Formula; Symmetry; Functional; Result
B₂Co₂La₂N₃Y; I4/mmm; r2SCAN; "mean Bader basin volume (La) 17.9 Å³; mean Bader basin volume (Y) 14.1 Å³; mean Bader basin volume (Co) 11.6 Å³; mean Bader basin volume (B) 6.6 Å³; mean Bader basin volume (N) 15.2 Å³"
CaSb₄Y₃; P2/c; r2SCAN+rVV10; "mean Bader basin volume (Ca) 14.6 Å³; mean Bader basin volume (Y) 17.0 Å³; mean Bader basin volume (Sb) 43.9 Å³"
Y6Ag16Al7; Fm-3m; r2SCAN; "mean Bader basin volume (Y) 17.8 Å³; mean Bader basin volume (Ag) 22.8 Å³; mean Bader basin volume (Al) 12.4 Å³"
CCo₃GeSc; P6/mmm; r2SCAN; "mean Bader basin volume (Sc) 10.7 Å³; mean Bader basin volume (Co) 11.7 Å³; mean Bader basin volume (Ge) 15.0 Å³; mean Bader basin volume (C) 8.1 Å³"
AgRbTe; P6₃/mmc; r2SCAN+rVV10; "mean Bader basin volume (Rb) 28.2 Å³; mean Bader basin volume (Ag) 27.9 Å³; mean Bader basin volume (Te) 44.0 Å³"
Ag₂Mg₂Zn₃; C2/m; r2SCAN; "mean Bader basin volume (Mg) 6.9 Å³; mean Bader basin volume (Ag) 25.7 Å³; mean Bader basin volume (Zn) 18.7 Å³"
manganese; Cmcm; r2SCAN; mean Bader basin volume (Mn) 14.7 Å³
CaGe₂Rh₂; P4/nmm; r2SCAN; "mean Bader basin volume (Ca) 13.3 Å³; mean Bader basin volume (Rh) 20.9 Å³; mean Bader basin volume (Ge) 17.0 Å³"
Ca₂I₆Pb; R3̄m; r2SCAN+rVV10; "mean Bader basin volume (Ca) 14.6 Å³; mean Bader basin volume (Pb) 26.5 Å³; mean Bader basin volume (I) 51.7 Å³"
AgNa₂Se₄U; P2/m; r2SCAN+rVV10; "mean Bader basin volume (Na) 9.4 Å³; mean Bader basin volume (Ag) 19.1 Å³; mean Bader basin volume (U) 20.0 Å³; mean Bader basin volume (Se) 33.8 Å³"
Cl₇CrCs₃; P2₁/c; r2SCAN+U+rVV10; "mean Bader basin volume (Cs) 37.2 Å³; mean Bader basin volume (Cr) 8.4 Å³; mean Bader basin volume (Cl) 30.8 Å³"
RbCuPtSe3; P21/m; r2SCAN+rVV10; "mean Bader basin volume (Rb) 27.3 Å³; mean Bader basin volume (Cu) 13.3 Å³; mean Bader basin volume (Pt) 17.9 Å³; mean Bader basin volume (Se) 28.8 Å³"
CsCuSe₃Ti; P2₁/m; r2SCAN+rVV10; "mean Bader basin volume (Cs) 35.9 Å³; mean Bader basin volume (Cu) 13.3 Å³; mean Bader basin volume (Ti) 9.8 Å³; mean Bader basin volume (Se) 30.8 Å³"
CrO₃Rb₂; C2/c; r2SCAN+U; "mean Bader basin volume (Rb) 23.7 Å³; mean Bader basin volume (Cr) 7.8 Å³; mean Bader basin volume (O) 15.6 Å³"
Fe₃Ni₂O₂₄P₆Ti; R3; r2SCAN+U; "mean Bader basin volume (Ni) 10.2 Å³; mean Bader basin volume (Fe) 7.3 Å³; mean Bader basin volume (Ti) 6.8 Å³; mean Bader basin volume (P) 2.8 Å³; mean Bader basin volume (O) 14.9 Å³"
Ba2HfTe4; P21/m; r2SCAN+rVV10; "mean Bader basin volume (Ba) 29.8 Å³; mean Bader basin volume (Hf) 17.4 Å³; mean Bader basin volume (Te) 50.1 Å³"
Ca4AgAl; P4/mmm; r2SCAN; "mean Bader basin volume (Ca) 20.0 Å³; mean Bader basin volume (Ag) 54.7 Å³; mean Bader basin volume (Al) 51.6 Å³"
GaPd₆SnSr₂; C2/m; r2SCAN; "mean Bader basin volume (Sr) 19.9 Å³; mean Bader basin volume (Pd) 23.2 Å³; mean Bader basin volume (Ga) 16.0 Å³; mean Bader basin volume (Sn) 22.7 Å³"
LaCu4As3; P4/mmm; r2SCAN; "mean Bader basin volume (La) 22.1 Å³; mean Bader basin volume (Cu) 13.3 Å³; mean Bader basin volume (As) 21.4 Å³"
MoO₂Sn; P2/c; r2SCAN+U; "mean Bader basin volume (Sn) 23.2 Å³; mean Bader basin volume (Mo) 12.7 Å³; mean Bader basin volume (O) 12.4 Å³"
AuIr₂Zn₈; Cmmm; r2SCAN; "mean Bader basin volume (Ir) 20.2 Å³; mean Bader basin volume (Au) 22.0 Å³; mean Bader basin volume (Zn) 13.0 Å³"
Zn2(O2)F4; C2/m; r2SCAN+rVV10; "mean Bader basin volume (Zn) 8.9 Å³; mean Bader basin volume (O) 15.6 Å³; mean Bader basin volume (F) 14.2 Å³"
AuS₂Sc; C2/c; r2SCAN; "mean Bader basin volume (Au) 26.4 Å³; mean Bader basin volume (Sc) 10.1 Å³; mean Bader basin volume (S) 25.3 Å³"
HZO; I4₁md; r2SCAN; "mean Bader basin volume (Hf) 10.0 Å³; mean Bader basin volume (Zr) 10.1 Å³; mean Bader basin volume (O) 14.0 Å³"